Calculations on orthorhombic InY2La (space group Pmm2, #25) with DFT (LDA) yield an average DOS within approximately ±0.2 eV of the Fermi level of 1.367 states/eV per atom and an avg. Fermi velocity vF of 2.395 10⁵ m/s.
With GAM, we obtain for L12 CdPt3 (-1.6% biaxial strain in the (001) plane) an average DOS within approximately ±0.2 eV of the Fermi level of 1.023 states/eV per atom, an avg. Fermi velocity vF of 3.793 10⁵ m/s, an E_strained − E_unstrained of 4.608 meV per atom and a mean in-plane stress (negative in compression) of -2.804 GPa.
With DFT-r2SCAN, we obtain for As3BN4 (space group P-43m) (on the lattice of In3BN4) an average DOS within approximately ±0.2 eV of the Fermi level of 0.553 states/eV per atom.
With DFT-PBEsol, we obtain for rhombohedral Cu2AuIr (space group R3m, #160) an average DOS within approximately ±0.2 eV of the Fermi level of 0.636 states/eV per atom, an avg. Fermi velocity vF of 4.272 10⁵ m/s, a G_VRH of 71.48 GPa, a Hill Young's modulus EH of 193.1 GPa, a C11 of 360.1 GPa and a C12 of 181.2 GPa.
With HISS, we obtain for cubic Ga2MnV (space group F-43m, #216) (remark: doubtful: a missing or small moment may come from starting with too little spin, or none) an average DOS within approximately ±0.2 eV of the Fermi level of 0.136 states/eV per atom.
Calculations on tetragonal GaAg3Sr (space group I4mm, #107) with DFT-r2SCAN yield an average DOS within approximately ±0.2 eV of the Fermi level of 0.449 states/eV per atom, a G_VRH of 9.52 GPa, a Hill Young's modulus EH of 27.15 GPa, a C11 of 97.31 GPa, a C12 of 27.74 GPa and a C13 of 58.03 GPa.
With r²SCAN+SOC, we obtain for orthorhombic Zn4YCa (space group Immm, #71) an average DOS within approximately ±0.2 eV of the Fermi level of 0.525 states/eV per atom.
Calculations on tetragonal SnGaMn (space group I4mm, #107) with DFT-PBEsol (remark: not the ground state) yield an average DOS within approximately ±0.2 eV of the Fermi level of 0.667 states/eV per atom, an avg. Fermi velocity vF of 3.560 10⁵ m/s, a spin polarization around the Fermi energy of -19.27 %, a G_VRH of 40.67 GPa, a Hill Young's modulus EH of 104.4 GPa and a C11 of 120.4 GPa.
Calculations on hexagonal CoIrV (space group P63/mmc, #194) (+1.5% biaxial strain in the (0001) plane, other dimensions held) with DFT (LDA) yield an average DOS within approximately ±0.2 eV of the Fermi level of 0.718 states/eV per atom, an E_strained − E_unstrained of 12.24 meV per atom and a mean in-plane stress (negative in compression) of 11.09 GPa.
Calculations on cubic Cu3V (space group Pm-3m, #221) with DFT-HSE06 yield an average DOS within approximately ±0.2 eV of the Fermi level of 0.223 states/eV per atom, a spin polarization around the Fermi energy of -13.03 % and a maximum site-projected spin moment of 2.716 Bohr magnetons.
With r²SCAN+rVV10, we obtain for Mo2RuNi (space group Cmmm) an average DOS within approximately ±0.2 eV of the Fermi level of 0.726 states/eV per atom and an avg. Fermi velocity vF of 4.479 10⁵ m/s.
Calculations on cubic MnSi4 (space group Im-3m, #229) with DFT-HSE06 yield an average DOS within approximately ±0.2 eV of the Fermi level of 0.382 states/eV per atom, a spin polarization around the Fermi energy of 19.56 % and a maximum site-projected spin moment of 2.664 Bohr magnetons.
Calculations on trigonal Ga4N3As (space group P3m1, #156) (+3% uniaxial strain along [1-100], other dimensions held) with r²SCAN+SOC yield an average DOS within approximately ±0.2 eV of the Fermi level of 0.073 states/eV per atom, an E_strained − E_unstrained of 8.428 meV per atom and a uniaxial stress (tension positive) of 6.562 GPa.
With DFT-r2SCAN, we obtain for monoclinic Ta2Cr2C3 (space group C2/m, #12) (+2% biaxial strain in the (010) plane) an average DOS within approximately ±0.2 eV of the Fermi level of 0.460 states/eV per atom, an E_strained − E_unstrained of 15.01 meV per atom and a mean in-plane stress (negative in compression) of 10.77 GPa.
With WC, we obtain for trigonal Ga2Au2ScBa (space group P-3m1, #164) an average DOS within approximately ±0.2 eV of the Fermi level of 0.560 states/eV per atom.
Calculations on orthorhombic TiNb3CN2 (space group Imm2, #44) with DFT (LDA) yield an average DOS within approximately ±0.2 eV of the Fermi level of 0.501 states/eV per atom.
Calculations on SrCaPt2Ga (space group Imm2) with DFT-PBEsol yield an average DOS within approximately ±0.2 eV of the Fermi level of 0.403 states/eV per atom, a G_VRH of 36.17 GPa, a Hill Young's modulus EH of 94.41 GPa, a ν (Hill average) of 0.305, a polycrystalline longitudinal sound velocity of 3.803 km s⁻¹ and a polycrystalline transverse sound velocity of 2.014 km s⁻¹.
With DFT-r2SCAN, we obtain for rhombohedral NbWS2Se2 (space group R3m, #160) an average DOS within approximately ±0.2 eV of the Fermi level of 0.462 states/eV per atom.
With MS-B86bl, we obtain for orthorhombic Al2W (space group Cmcm, #63) an average DOS within approximately ±0.2 eV of the Fermi level of 0.273 states/eV per atom.
Calculations on tetragonal La2AsTe (space group P4/mmm, #123) with DFT-PBEsol yield an average DOS within approximately ±0.2 eV of the Fermi level of 0.407 states/eV per atom, an avg. Fermi velocity vF of 6.569 10⁵ m/s, a G_VRH of 35.80 GPa, a Hill Young's modulus EH of 91.32 GPa, a C11 of 114.1 GPa and a C12 of 73.37 GPa.
With DFT-r2SCAN, we obtain for hexagonal Cu4LaBa (space group P6/mmm, #191) (on the lattice of BaLaZn4) an average DOS within approximately ±0.2 eV of the Fermi level of 0.547 states/eV per atom, an unscreened plasma energy averaged over polarisation directions of 3.737 eV, a Drude ħω_p (ab-plane component) of 4.401 eV, an intraband plasma energy for polarisation parallel to the c axis of 1.780 eV, a mean ρ0 × λ over crystal directions of 18.61 10⁻¹⁶ Ω m² and a product of resistivity and electron mean free path in the ab plane of 13.96 10⁻¹⁶ Ω m².
Calculations on trigonal Sn2HgSe2Te (space group P3m1, #156) with BEEF-vdW yield an average DOS within approximately ±0.2 eV of the Fermi level of 0.303 states/eV per atom.
With DFT (LDA), we obtain for BaPdSn (space group P63/mmc) an average DOS within approximately ±0.2 eV of the Fermi level of 1.010 states/eV per atom.
With DFT-r2SCAN, we obtain for hexagonal ZrO (space group P-62m, #189) (+1.8% shear strain between [0001] and [1-100]) an average DOS within approximately ±0.2 eV of the Fermi level of 0.030 states/eV per atom, an E_strained − E_unstrained of 1.803 meV per atom and a shear stress component of 2.493 GPa.